Calculated properties

orthorhombic BiAuCl4 (space group Cmmm, orthorhombic) (under an applied pressure of 6 GPa) was studied in PBE+D3(BJ), where its theoretical band gap equals 1.13 eV.
rhombohedral SnCdSeTe (space group R3m, rhombohedral) was studied in PET-OMat-S (machine-learned potential) (remark: without LO-TO splitting), where its highest-frequency Γ mode without LO–TO splitting equals 144 cm⁻¹.
Experimentally, GeS2 (phase not stated) has a band gap of 3.4 eV. Within HSE06, trigonal GeS2 (space group P3221, trigonal) is found to have a theoretical band gap of 2.69 eV.
tetragonal Ti2LaLiO6 (space group I-42m, tetragonal) (under an applied pressure of 6 GPa) was studied in r²SCAN, where its average volume per atom equals 10.9 A^3/atom.
monoclinic Pb7S5Te2 (space group C2/m, monoclinic) (under uniaxial strain of +1.5% in the [010] direction) was studied in HSE06@PBE (remark: doubtful: the step to a band edge, which was taken from another method's bands, may not hold here), where its theoretical direct band gap equals 0.614 eV.
Within GGA-PBEsol, trigonal Nb3Cr3C4 (space group P-3m1, trigonal) (under an applied pressure of 5 GPa) is found to have an a of 3.014 Å, a c of 14.04 Å, a volumetric mass density of 7.257 g cm⁻³, a mean distance to the closest neighbouring atom of 2.048 Å and a Cr-site bond distance averaged over the first neighbor shell of 2.009 Å.
tetragonal Sn8Ni3Co (space group P4/mmm, tetragonal) was studied in GGA-PBE, where its N(E) within ~0.4 eV of E_F equals 0.394 states/eV per atom.
monoclinic InAg (space group P2/m, monoclinic) was studied in r²SCAN (remark: doubtful), where its relative energy vs. R-3m ordering equals -9.324 meV per atom.